crystal & symmetry & system & method & boron-11 quadrupole coupling constant (QCC) [MHz] & electric field gradient asymmetry parameter & net unpaired spin inside the atomic Voronoi polyhedron [electrons] & s contribution to the site's PAW-sphere spin magnetisation [electrons] & l = 1 component of the spin population in the atom's PAW sphere [electrons] \\
\hline
BN & F-43m & vacancy of B next to interstitial H, charge -1, spin 1/2, about Cs symmetry, nucleus: B with 4 N at 1.49 to 1.60 Å, 3.06 Å from the atom with the most spin, mean of 2 alike & HSE06 & -1.10 & 0.11 & -0.002 & -0.001 & -0.002 \\